Calculated properties

Formula; Space group; Case; Theory; Theoretical largest gap near EF [eV]; Theoretical occupied-unoccupied gap [eV]
ScAu₃O₆; P-1; -; HSE; 2.518; 2.518
CsNaMg₂Sb₂; P4mm; neutral missing Na atom, simulation box of 24 atoms; HSE; 1.399; 0.000